* RhPd3 (space group I4/mmm), in the RhCu3 lattice: DFT (PBEsol) electrical resistivity at 300 K 6.9 μΩ cm
* Ti4MgC2P (space group P-6m2): DFT (PBEsol) electrical resistivity at 300 K 30.3 μΩ cm
* PtAl4Si (space group R-3m): DFT (r2SCAN) electrical resistivity at 300 K 14.8 μΩ cm
* V3WRu2 (space group P4/mmm): DFT (PBEsol) electrical resistivity at 300 K 56.1 μΩ cm
* TaPt2 (space group Immm): DFT (r2SCAN) electrical resistivity at 300 K 14.0 μΩ cm
* PtCd2 (space group Cmcm), in the PtAg2 lattice: DFT (PBEsol) electrical resistivity at 300 K 4.6 μΩ cm
* RuIr (space group Pmma): DFT (PBEsol) electrical resistivity at 300 K 7.5 μΩ cm
* NbIrCo2 (space group P4/mmm), +1.6% biaxial strain in the (110) plane: DFT (r2SCAN) electrical resistivity at 300 K 11.6 μΩ cm
* ZrHfAlC (space group P-3m1): DFT (PBEsol) electrical resistivity at 300 K 16.8 μΩ cm
* Y2NiCuC (space group P4/mmm): DFT (PBEsol) electrical resistivity at 300 K 23.5 μΩ cm
* LaPtGe3 (space group I4mm): DFT (r2SCAN) electrical resistivity at 300 K 19.6 μΩ cm
* Ca2Pd2Si (space group Immm): DFT (PBEsol) electrical resistivity at 300 K 19.6 μΩ cm
* CaScS2 (space group P6_3/mmc): DFT (r2SCAN) electrical resistivity at 300 K 30.1 μΩ cm
* TaN (space group Pm-3m), on the lattice of WN: DFT (PBEsol) (remark: doubtful) electrical resistivity at 300 K 98.4 μΩ cm; vs lab value: unstrained TaN (ε, P-62m): resistivity 128 μΩ cm
* CaMgPd2Si2 (space group P-3m1), in the CaMgPd2Ga2 lattice: DFT (PBEsol) electrical resistivity at 300 K 19.6 μΩ cm
* Ta5MoSi2 (space group P-4m2): DFT (r2SCAN) (remark: doubtful) electrical resistivity at 300 K 144.6 μΩ cm
* TiTa2Si2 (space group P4/mbm): DFT (r2SCAN) electrical resistivity at 300 K 25.9 μΩ cm
* Y3Ga (space group P4/mmm): DFT (PBEsol) electrical resistivity at 300 K 64.7 μΩ cm
* HfCuGa2 (space group P4/mmm), on the lattice of TaCuGa2: DFT (PBEsol) electrical resistivity at 300 K 11.4 μΩ cm
* LiAgCu (space group P3m1): DFT (r2SCAN) electrical resistivity at 300 K 7.2 μΩ cm
* LaPtSiN (space group P4/nmm): DFT (r2SCAN) electrical resistivity at 300 K 37.5 μΩ cm
* Sr2Pt2Al (space group Immm), on the lattice of Sr2Pt2Sn: DFT (r2SCAN) electrical resistivity at 300 K 22.8 μΩ cm
* AgGe2SiP4 (space group Fmm2): DFT (PBEsol) electrical resistivity at 300 K 84.6 μΩ cm
* La4CSeS2 (space group P2/m): DFT (PBEsol) electrical resistivity at 300 K 54.0 μΩ cm
* CdPtSn (space group F-43m): DFT (r2SCAN) electrical resistivity at 300 K 7.5 μΩ cm
* BaIn5 (space group P6/mmm): DFT (r2SCAN) electrical resistivity at 300 K 43.0 μΩ cm
* TaV2C2 (space group R-3m): DFT (PBEsol) electrical resistivity at 300 K 16.8 μΩ cm
* CaLaAl2Si2 (space group P-3m1): DFT (r2SCAN) electrical resistivity at 300 K 57.1 μΩ cm
* Sr2Ca (space group R-3m): DFT (r2SCAN) electrical resistivity at 300 K 18.2 μΩ cm
* ZrVCu2Ge4 (space group P4mm): DFT (PBEsol) electrical resistivity at 300 K 34.0 μΩ cm
* HfZrCdAg (space group P4mm): DFT (r2SCAN) electrical resistivity at 300 K 18.2 μΩ cm
* orthorhombic nickel monosilicide (space group Pnma): DFT (r2SCAN) electrical resistivity at 300 K 9.3 μΩ cm; vs lab value: resistivity 14 μΩ cm